r²SCAN run on AlN (hexagonal, P63mc) with 2.78% S occupancy on the N site (1.3×10²¹ cm⁻³), neutral dopant superlattice, lattice fixed at the undoped r2SCAN value, Cs site, without SOC (remark: not checked against measurements; one dopant per cell can't show mixed charge states) finished: number of free carriers per dopant in the host's bands = 0.00
LAK on r2SCAN geometries run on O-doped Si (Fd-3m, 3.9×10²⁰ cm⁻³, 0.781 at.% substitutional O), neutral dopant superlattice, r2SCAN cell parameters of the undoped host, mm2 (C2v) symmetry at the dopant, SOC excluded (remark: not checked against measurements; one dopant per cell can't show mixed charge states) finished: number of free carriers per dopant in the host's bands = 0.00
HSE06 on r2SCAN geometries run on oxygen-doped SiGe (F-43m) with a dopant concentration of 7.3×10²⁰ atoms/cm³ (3.12% of the silicon replaced), ordered alloy phase, neutral dopant superlattice, r2SCAN cell parameters of the undoped host, 3m symmetry at the dopant, SOC excluded (remark: not checked against measurements; another form is close in energy, and other methods may prefer it; one dopant per cell can't show mixed charge states) finished: number of free carriers per dopant in the host's bands = 0.00
r²SCAN run on P63mc 4H-SiC with 2.78% O occupancy of the C sublattice (1.3×10²¹ cm⁻³), periodic supercell, dopant charge state q = 0, k site next to 4 Si, undoped r2SCAN cell parameters, site point group Cs, SOC not included (remark: not checked against measurements; another form is close in energy, and other methods may prefer it; one dopant per cell can't show mixed charge states) finished: number of free carriers per dopant in the host's bands = 0.00
TASK on r2SCAN geometries run on GaP (F-43m) with C on 6.25% of the Ga sites (1.5×10²¹ cm⁻³), periodic array of neutral dopants, at the undoped r2SCAN lattice, no spin-orbit coupling (remark: not checked against measurements; one dopant per cell can't show mixed charge states) finished: number of free carriers per dopant in the host's bands = 0.00
r²SCAN run on MgZnO2 (Pmc21) with W replacing 12.5% of the Zn atoms, i.e. 2.6×10²¹ W atoms per cm³, ordered alloy host, neutral periodic dopants, undoped r2SCAN lattice kept, Wyckoff site symmetry m, no SOC (remark: not checked against measurements; the host is distorted throughout the cell; another form is close in energy, and other methods may prefer it; one dopant per cell can't show mixed charge states) finished: number of free carriers per dopant in the host's bands = 0.00
r²SCAN run on cubic SrTiO3 (Pm-3m) doped with Zr on 12.5% of the Ti sites (2.1×10²¹ cm⁻³), periodically repeated neutral dopants, lattice constants fixed at the undoped r2SCAN values, no SOC (remark: not checked against measurements; forms that distort the whole host were lower) finished: number of free carriers per dopant in the host's bands = 0.00
TASK on r2SCAN geometries run on MgZnO2 (Pmc21) with Ge replacing 6.25% of the Zn atoms, i.e. 1.3×10²¹ Ge atoms per cm³, ordered alloy host, neutral periodic dopants, undoped r2SCAN lattice kept, Wyckoff site symmetry m, no SOC (remark: not checked against measurements; another form is close in energy, and other methods may prefer it; one dopant per cell can't show mixed charge states) finished: number of free carriers per dopant in the host's bands = 0.00
r²SCAN run on oxygen-doped AlP (F-43m) with a dopant concentration of 3.8×10²⁰ atoms/cm³ (1.56% of the phosphorus replaced), without spin-orbit coupling, r2SCAN cell size and shape kept as before doping, periodically spaced neutral dopants, local point group 3m (remark: not checked against measurements; one dopant per cell can't show mixed charge states) finished: number of free carriers per dopant in the host's bands = 0.00
r2SCAN on r2SCAN+rVV10 geometries run on W-site-doped 2H-WSe2 (P63/mmc) with an atomic ratio Sn/(W + Sn) of 4.17% (6.7×10²⁰ cm⁻³), layered bulk, periodic neutral impurities, cell held at the host r2SCAN+rVV10 lattice, point group -6m2 at the dopant, SOC neglected (remark: not checked against measurements; another form is close in energy, and other methods may prefer it; one dopant per cell can't show mixed charge states) finished: number of free carriers per dopant in the host's bands = 0.00
LAK on r2SCAN geometries run on cubic SiC (3C, F-43m) doped with 7.6×10²⁰ cm⁻³ Zn (1.56% of the C sites), periodically repeated neutral dopants, lattice constants fixed at the undoped r2SCAN values, no SOC (remark: not checked against measurements; one dopant per cell can't show mixed charge states) finished: number of free carriers per dopant in the host's bands = 0.00
HSE06 on r2SCAN+rVV10 geometries run on Mo-site-doped 2H-MoS2 (P63/mmc) with an atomic ratio Ti/(Mo + Ti) of 4.17% (7.7×10²⁰ cm⁻³), bulk layered structure, periodically repeated neutral impurities, r2SCAN+rVV10 lattice of the pure host, spin-orbit coupling not included (remark: not checked against measurements; one dopant per cell can't show mixed charge states) finished: number of free carriers per dopant in the host's bands = 0.00